r²SCAN+DMFT at 600 K with a fixed double counting predicts that B2 FeRh in Pm-3m (double counting: fixed, kelvin: 600) has a share of the density of states projected onto magnetic ions at the poorer gap edge in dynamical mean-field theory (0 if there is no gap or a wide band sets it) of 0.00 %.
r²SCAN+DMFT at 600 K with a fixed double counting gives B$_{2}$Fe$_{2}$Ga in Cmmm (double counting: fixed, kelvin: 600) a share of the density of states projected onto magnetic ions at the poorer gap edge in dynamical mean-field theory (0 if there is no gap or a wide band sets it) of 0.00 %.
r²SCAN+DMFT at 600 K predicts that O$_{8}$P$_{2}$V$_{3}$ in P2$_{1}$/c (double counting: following, kelvin: 600) has a share of the density of states projected onto magnetic ions at the poorer gap edge in dynamical mean-field theory (0 if there is no gap or a wide band sets it) of 84 %.